{"formula": "SbSe2", "sg": "P-3m1", "xc": "rev-vdW-DF2", "electronic density of states near the Fermi level (within about 0.2 eV) [states/eV per atom]": 0.607, "Fermi-surface average of vF [10⁵ m/s]": 5.338}
{"formula": "Na2CdTiO4", "sg": "I-4", "case": "Pb substituting for Na (site 2 of 2), 10% Pb", "xc": "DFT-LDA", "remark": "doubtful", "total spin moment ms of the cell [μB]": 0.360, "maximum atom-resolved spin moment [μB]": 0.222}